Within MACE-MPA-0 (machine-learned potential), monoclinic Li3Ag2O4 (space group C2/m, monoclinic) is found to have a G_VRH of 34.55 GPa, an E_Hill of 87.81 GPa, a largest normal-mode wavenumber at the simulation cell's Brillouin-zone center of 575.9 cm⁻¹, a Voigt-Reuss-Hill Poisson ratio ν_VRH of 0.271, a longitudinal acoustic velocity (polycrystalline average) of 4.764 km s⁻¹ and a polycrystalline transverse sound velocity of 2.671 km s⁻¹.

tetragonal YSc4 (space group I4/mmm, tetragonal) was studied in PET-OMAD-S (machine-learned potential), where its G_VRH equals 25.09 GPa, its E_Hill equals 63.91 GPa, its single-crystal elastic constant C11 equals 84.22 GPa, its single-crystal elastic constant C12 equals 20.74 GPa, its single-crystal elastic constant C13 equals 35.86 GPa and its single-crystal elastic constant C33 equals 69.75 GPa.

Within PET-OMat-S (machine-learned potential), Fe5Pt4Ni (space group Pmmm) is found to have a G_VRH of 114.5 GPa, an E_Hill of 276.3 GPa, a Voigt-Reuss-Hill Poisson ratio ν_VRH of 0.206, a longitudinal acoustic velocity (polycrystalline average) of 4.633 km s⁻¹, a polycrystalline transverse sound velocity of 2.818 km s⁻¹ and a Debye temperature from elastic constants of 395.5 K.

Within MACE-MPA-0 (machine-learned potential), monoclinic La4Co2Zn3 (space group P2/m, monoclinic) is found to have a G_VRH of 20.45 GPa, an E_Hill of 53.46 GPa, a Voigt-Reuss-Hill Poisson ratio ν_VRH of 0.307, a longitudinal acoustic velocity (polycrystalline average) of 3.289 km s⁻¹, a polycrystalline transverse sound velocity of 1.736 km s⁻¹ and a Debye temperature from elastic constants of 201.3 K.

Within HSE, monoclinic RbAgAu2Se2 (space group C2/m, monoclinic) is found to have a G_VRH of 4.69 GPa, an E_Hill of 12.12 GPa, an E_mix (ref. RbAg3Se2 and RbAu3Se2, both P-3m1) of -16.46 meV per atom, a Voigt-Reuss-Hill Poisson ratio ν_VRH of 0.292, a longitudinal acoustic velocity (polycrystalline average) of 1.588 km s⁻¹ and a polycrystalline transverse sound velocity of 0.860 km s⁻¹.

monoclinic W5Mo7 (space group C2/m, monoclinic) was studied in MACE-MPA-0 (machine-learned potential), where its G_VRH equals 131.1 GPa, its E_Hill equals 347.8 GPa, its Voigt-Reuss-Hill Poisson ratio ν_VRH equals 0.327, its longitudinal acoustic velocity (polycrystalline average) equals 6.047 km s⁻¹, its polycrystalline transverse sound velocity equals 3.069 km s⁻¹ and its Debye temperature from elastic constants equals 408.0 K.

Within GGA-PBEsol, tetragonal CsRbBrI (space group P4/mmm, tetragonal) is found to have a G_VRH of 5.32 GPa, an E_Hill of 13.80 GPa, a single-crystal elastic constant C11 of 17.52 GPa and a single-crystal elastic constant C12 of 12.34 GPa.

rhombohedral CdHg2Zn2Te5 (space group R3m, rhombohedral) was studied in Stillinger-Weber (force field), where its G_VRH equals 17.74 GPa, its E_Hill equals 47.30 GPa, its single-crystal elastic constant C11 equals 77.79 GPa, its single-crystal elastic constant C12 equals 36.86 GPa, its single-crystal elastic constant C13 equals 31.81 GPa and its single-crystal elastic constant C33 equals 69.95 GPa.

tetragonal ordered HfSi0.5Ge0.5 (space group P4/mmm, tetragonal) was studied in PET-OMAD-S (machine-learned potential), where its G_VRH equals 53.45 GPa, its E_Hill equals 140.0 GPa, its E_mix (ref. HfSi and HfGe, both Fm-3m) equals 3.937 meV per atom, its Voigt-Reuss-Hill Poisson ratio ν_VRH equals 0.309, its longitudinal acoustic velocity (polycrystalline average) equals 4.393 km s⁻¹ and its polycrystalline transverse sound velocity equals 2.307 km s⁻¹.

Within PET-OMat-S (machine-learned potential), orthorhombic MnRh6In5 (space group Cmmm, orthorhombic) is found to have a G_VRH of 55.08 GPa, an E_Hill of 147.1 GPa, a Voigt-Reuss-Hill Poisson ratio ν_VRH of 0.336, a longitudinal acoustic velocity (polycrystalline average) of 4.614 km s⁻¹, a polycrystalline transverse sound velocity of 2.296 km s⁻¹ and a Debye temperature from elastic constants of 301.2 K.

Within MACE-MPA-0 (machine-learned potential), Mg2Pd3As2 (space group C2/m) (remark: doubtful: it relaxed to a cell whose proportions differ from the given one's by over 8%) is found to have a G_VRH of 23.80 GPa, an E_Hill of 65.26 GPa, a Voigt-Reuss-Hill Poisson ratio ν_VRH of 0.371, a longitudinal acoustic velocity (polycrystalline average) of 4.003 km s⁻¹, a polycrystalline transverse sound velocity of 1.812 km s⁻¹ and a Debye temperature from elastic constants of 236.8 K.

Within PET-OMat-S+D3(BJ) (machine-learned potential), monoclinic ScClI2 (space group C2/m, monoclinic) is found to have a G_VRH of 6.50 GPa, an E_Hill of 16.66 GPa and a Voigt-Reuss-Hill Poisson ratio ν_VRH of 0.282.

Within PET-OMat-S (machine-learned potential), HfZrTaNbSn2 (space group C2) is found to have a G_VRH of 38.66 GPa, an E_Hill of 105.3 GPa, an E_mix (ref. HfZrNb2Sn2 and HfZrTa2Sn2, both I4mm) of -1.070 meV per atom, a Voigt-Reuss-Hill Poisson ratio ν_VRH of 0.362, a longitudinal acoustic velocity (polycrystalline average) of 4.189 km s⁻¹ and a polycrystalline transverse sound velocity of 1.950 km s⁻¹.

monoclinic La6CN2O3 (space group C2/m, monoclinic) was studied in MACE-MPA-0 (machine-learned potential), where its G_VRH equals 61.24 GPa, its E_Hill equals 155.1 GPa and its Voigt-Reuss-Hill Poisson ratio ν_VRH equals 0.266.

monoclinic Sc2MnC2 (space group C2/m, monoclinic) was studied in GGA-PBEsol, where its G_VRH equals 79.29 GPa, its E_Hill equals 201.0 GPa, its Voigt-Reuss-Hill Poisson ratio ν_VRH equals 0.268, its longitudinal acoustic velocity (polycrystalline average) equals 7.542 km s⁻¹, its polycrystalline transverse sound velocity equals 4.249 km s⁻¹ and its Debye temperature from elastic constants equals 602.1 K.

Within PET-MAD-S 1.6+D3(BJ) (machine-learned potential), trigonal Cs3RbK2Sb2 (space group P3m1, trigonal) is found to have a G_VRH of 7.08 GPa, an E_Hill of 17.33 GPa, a single-crystal elastic constant C11 of 21.08 GPa, a single-crystal elastic constant C12 of 7.22 GPa, a single-crystal elastic constant C13 of 3.90 GPa and a single-crystal elastic constant C33 of 22.13 GPa.

Within PET-OMAD-S+D3(BJ) (machine-learned potential), monoclinic Rb2Cd2SSe2 (space group C2/m, monoclinic) is found to have a G_VRH of 11.40 GPa, an E_Hill of 30.00 GPa, a Voigt-Reuss-Hill Poisson ratio ν_VRH of 0.316, a longitudinal acoustic velocity (polycrystalline average) of 2.957 km s⁻¹, a polycrystalline transverse sound velocity of 1.533 km s⁻¹ and a Debye temperature from elastic constants of 167.0 K.

Within EAM (force field), Pd4Au (space group Immm) is found to have a G_VRH of 41.96 GPa, an E_Hill of 117.0 GPa, a Voigt-Reuss-Hill Poisson ratio ν_VRH of 0.394, a longitudinal acoustic velocity (polycrystalline average) of 4.192 km s⁻¹, a polycrystalline transverse sound velocity of 1.754 km s⁻¹ and a Debye temperature from elastic constants of 238.7 K.

Within PET-OMAD-S (machine-learned potential), orthorhombic Nb2W2Mo (space group Fmm2, orthorhombic) is found to have a G_VRH of 74.23 GPa, an E_Hill of 200.0 GPa, a Voigt-Reuss-Hill Poisson ratio ν_VRH of 0.347, a longitudinal acoustic velocity (polycrystalline average) of 4.898 km s⁻¹, a polycrystalline transverse sound velocity of 2.369 km s⁻¹ and a Debye temperature from elastic constants of 312.6 K.

Mg2SnSiN4 (space group P2221) was studied in PET-MAD-S 1.6+D3(BJ) (machine-learned potential), where its G_VRH equals 84.96 GPa, its E_Hill equals 215.2 GPa and its Voigt-Reuss-Hill Poisson ratio ν_VRH equals 0.267.

monoclinic ScTl5S4 (space group C2/m, monoclinic) was studied in rVV10, where its G_VRH equals 13.98 GPa, its E_Hill equals 35.88 GPa and its Voigt-Reuss-Hill Poisson ratio ν_VRH equals 0.283.

triclinic LiCdInTe3 (space group P1, triclinic) was studied in HSE, where its G_VRH equals 12.73 GPa, its E_Hill equals 33.31 GPa, its Voigt-Reuss-Hill Poisson ratio ν_VRH equals 0.308, its longitudinal acoustic velocity (polycrystalline average) equals 3.015 km s⁻¹, its polycrystalline transverse sound velocity equals 1.588 km s⁻¹ and its Debye temperature from elastic constants equals 163.5 K.

monoclinic NiAg2Cu4 (space group Cm, monoclinic) was studied in MACE-MPA-0 (machine-learned potential), where its G_VRH equals 36.91 GPa, its E_Hill equals 100.5 GPa, its Voigt-Reuss-Hill Poisson ratio ν_VRH equals 0.362, its longitudinal acoustic velocity (polycrystalline average) equals 4.303 km s⁻¹, its polycrystalline transverse sound velocity equals 2.001 km s⁻¹ and its Debye temperature from elastic constants equals 281.0 K.

orthorhombic PbSn3Se4 (space group Cmmm, orthorhombic) was studied in PET-OMAD-S (machine-learned potential), where its G_VRH equals 22.37 GPa, its E_Hill equals 58.18 GPa, its Voigt-Reuss-Hill Poisson ratio ν_VRH equals 0.300, its longitudinal acoustic velocity (polycrystalline average) equals 3.394 km s⁻¹, its polycrystalline transverse sound velocity equals 1.813 km s⁻¹ and its Debye temperature from elastic constants equals 201.5 K.